Simulation summary

[r2SCAN] Mn2RuGa (space group P4/mmm), at 4 GPa: magnetic moment = 0.00 μB per atom; vs measured: Mn2RuGa (C1b, F-43m): saturation moment per atom = 0.1 μB (cubic film)